DFT results

At the r²SCAN with HSE06 band edges level, a Cu antisite on the La site (CuLa) in CuLaSe2 (P21/c) shows a number of unpaired electrons in the 0 charge state of 0.00, a number of unpaired electrons in the -1 charge state of 1 and a number of unpaired electrons in the -2 charge state of 0.00.
At the DFT-r2SCAN level, a (111)-oriented Ru2TiSc surface (Fm-3m) (half a plane of Sc termination above Ru) shows a mean of the two principal surface stresses (tension positive) of 3.1 N/m.
According to DFT-r2SCAN, the (10-1) surface of Y2PtSn (P21/m) (ending in Sn over Y) has a mean of the two principal surface stresses (tension positive) of 0.9 N/m.
According to DFT-r2SCAN, the (010) surface of La2NiRh2 (Cmce) (ending in La over Rh) has a surface energy per unit area of 1.15 J/m².